DFT results

Calculations on chlorine substituting for oxygen in amorphous InGaZnO4 generated with a cooling rate of 270 K/ps (mean across sites) with HSE (remark: a learned potential made the glass; not checked against measurements; a lower hop is often missed; one hop doesn't show how mobile it is; the sites that gave a value needn't be typical) yield a minimum Cl jump barrier, charge state +1 of 1.80 eV.
With HSE, we obtain for interstitial O in non-crystalline In-Zn oxide of metal ratio In:Zn = 5:1 (mean over 4 sites with 4 In around the defect's anion) (remark: a learned potential made the glass; not checked against measurements; it may sooner change its charge at most sites; a lower hop is often missed) a lowest single-hop barrier (charge -2, the spare oxide ion moves on) of 0.98 eV.
With HISS, we obtain for oxygen interstitial defect in amorphous In-Ga-Zn oxide of metal composition In:Ga:Zn = 3:1:2 (mean across sites) (remark: a learned potential made the glass; not checked against measurements; it may sooner change its charge at some sites; a lower hop is often missed; the sites that gave a value needn't be typical) a lowest single-hop barrier (charge -2, the spare oxide ion moves on) of 0.64 eV.